Calculated properties

- amorphous Hf2Si2O5N2, reaction Si-N + H2O → Si-OH + H-N of one molecule with one Si-N bond, at one 1.69 Å bond picked as typical, with the attacked Si bonded to 3 O and 1 N, and the leaving N to 2 Si and 1 Hf at angles of 121° and 139° to the bond, at the transition state: r2SCAN+rVV10 (remark: a learned potential made the glass; the attacked bond doesn't fully break) attacked-Si Bader charge 3.21 e, Bader charge q(N) of the leaving atom -2.02 e, QTAIM charge of the molecule's O atom -1.34 e, net atomic charge of the transferred H from Bader analysis 0.52 e
- ordered In0.75Al0.25As (P-43m), chromium substitutional on indium, ordered alloy, chemical potentials referenced to the elemental phases: HSE (remark: a hybrid suits this metal reservoir poorly; not checked against measurements) defect formation enthalpy with the Fermi energy at midgap 1.10 eV, energetically most favorable charge state, Fermi level halfway between VBM and CBM 0.00 e, defect formation energy at the valence band maximum (q = +1) 1.06 eV, defect formation energy at the valence band maximum (q = 0) 1.10 eV, defect formation energy at the valence band maximum (q = -1) 1.64 eV
- gas-phase dissociative electron attachment e⁻ + Ir(EtCp)(cod) → Ir(cod)⁻ + EtCp, cod: 1,5-cyclooctadiene: B2GP-PLYP-D3(BJ)//ωB97X-D3(BJ) (remark: not checked against measurements) 0 K thermochemical threshold energy 4.87 eV
- alpha-quartz SiO2 (P3221), Zr on Si's site next to interstitial H, charge -1, C1 symmetry, local vibrational mode: the 3rd highest of 4, in a phonon gap: PBEsol at r2SCAN's lattice (remark: its lab check passed, but had no case like this) harmonic vibrational frequency (72-site supercell, single k-point) 951 cm⁻¹